triclinic ordered Zn$_{0.2}$Cd$_{0.8}$Se$_{0.2}$S$_{0.8}$ (space group #1) was studied in Stillinger-Weber (force field), where its volume per atom equals 24.4 A^3/atom. Within HSE06 hybrid DFT, tetragonal VPt$_8$ (space group #139) is found to have a volume per atom of 14.8 A^3/atom.